Simulation summary

| formula | system | functional | remark | average length of the stretching bonds [Å] | Cartesian interatomic force constant along the bond [eV/Å²] |
|---|---|---|---|---|---|
| α-cristobalite SiO2(101) with 4.9 NH2 per nm² | band of the Si-N stretch of NH2 bonded to Hf and Si (one mode per cell) at the reacting site after the step N-H* + Hf(NEtMe)4 → N-Hf(NEtMe)3* + HNEtMe, 1.6 nm² cell | r²SCAN+rVV10 | one of several forms of this termination; the product may have lower forms | 1.756 | 16.0 |